DFT results

compound  case  method  remark  infrared intensity (per cell, field normal to the surface) [km/mol]
β-Si3N4(0001) covered with NH2 (6.0 nm⁻²) and NH (6.0 nm⁻²)  band of the symmetric N-H stretch of weakly hydrogen-bonded NH2 bonded to Si (4 modes per cell) at the reacting site before the step N-MoF5* + NH3 → N-MoF4(NH2)* + HF (earlier: MoF6 binds at N-H and loses F as HF; one surface proton had also moved), cell area 1.5 nm²  r2SCAN+rVV10  not checked against measurements  27